formula	symmetry	functional	remark	result
GaZnAgS3	Cm	HSE06+D3	-	theoretical least direct gap 2.08 eV; theoretical band gap with spin-orbit coupling 2.02 eV; density 4.62 g/cm³; energy above competing phases 22 meV/atom
Ca3Al2O6	R-3m	HSE06	-	theoretical least direct gap 4.78 eV
CdNdCsTe3	Cmcm	HSE06	4f levels left out	theoretical least direct gap 2.22 eV; theoretical band gap with spin-orbit coupling 1.90 eV
Cu2P7	C2/m	HSE06	-	theoretical least direct gap 1.28 eV
Ba2InNbO6	Fm-3m	HSE06	-	theoretical least direct gap 5.17 eV; theoretical band gap with spin-orbit coupling 5.11 eV
Bi2SeS2	R-3m	HSE06	-	theoretical least direct gap 1.22 eV
Al2SrSi2O8	P-3c1	HSE06	-	theoretical least direct gap 6.57 eV
SnHgAg2Se3S	Cm	HSE06	-	theoretical least direct gap 0.60 eV